Computed values

According to MACE-MPA-0 (machine-learned potential), rhombohedral Cd₂Zn₃SeTe₄ in R3m (uniaxially strained by -2.4% along [11̄00]) has a volume of 30.9 Å³/atom.
At the PET-MAD-S 1.6 (machine-learned potential) level, tetragonal Hf₃ZrO₈ (hafnium zirconium oxide) in P4̄2m (ε_biax = +1% in the (001) plane) shows an energy relative to the unstrained cell of 4.093 meV/atom and a mean in-plane stress, positive in tension of 5.795 GPa.
According to MACE-MPA-0 (machine-learned potential), tetragonal Sr₃Nb₂SnO₉ (strontium niobium tin oxide) in P4/mmm has a shear modulus (Hill average) of 74.36 GPa, a Young's modulus (Hill average) of 190.7 GPa, an elastic constant C11 of 288.7 GPa, an elastic constant C12 of 69.00 GPa, an elastic constant C13 of 77.25 GPa and an elastic constant C33 of 287.5 GPa.
At the PBE level, tetragonal Ba₂ZrTiO₆ (barium zirconium titanium oxide) in P4mm (ε_biax = -1.2% in the (001) plane) shows an energy relative to the unstrained cell of 3.212 meV/atom and a mean in-plane stress, positive in tension of -2.861 GPa.
According to HSE06, rhombohedral YGaO₃ (yttrium gallium oxide) in R3̄c has a calculated smallest direct gap of 5.412 eV.
At the PBEsol level, Nb3RuN4 in P3m1 (-0.75% biaxial strain in the (0001) plane) shows a strain normal to the (0001) plane of 0.824 %.
At the PET-MAD-S 1.6 (machine-learned potential) level, hexagonal TiSiC₂ in P6₃mc shows an elastic constant C44 of 71.83 GPa, a Poisson's ratio (Hill average) of 0.258, a longitudinal speed of sound in a polycrystal of 9.408 km/s, a transverse speed of sound in a polycrystal of 5.372 km/s and an elastic Debye temperature of 783.0 K.
At the HSE06@PBE level, anatase-type SnO2 in I41/amd shows a calculated band gap of 3.32 eV. Measurements on SnO2 (phase not stated) find a band gap of 3.5 eV (before swift heavy ion irradiation).